Simulation summary

[PBE+D3(BJ)] rhombohedral Hf2N2ClBr (R3m, no. 160), neutral bromine monovacancy, 24 atoms per supercell (remark: doubtful): net spin moment of the cell = 0.249 μB, largest spin moment on one atom = 0.036 μB
[DFT (PBEsol)] tetragonal TiTa2C3 (I4/mmm, no. 139), neutral carbon monovacancy (next to 5 Ta and 1 Ti), 30-atom cell, chemical potentials of the pure elements: formation energy = 0.52 eV
[r2SCAN meta-GGA] trigonal Cr3Nb2TaN6 (P31m, no. 157): formation energy = -0.75 eV per atom
[PET-MAD-S 1.6 (machine-learned potential)] tetragonal WGeSi (I4mm, no. 107), substitutional vanadium on the tungsten site, 1 of 9 replaced: substitution energy = -0.50 eV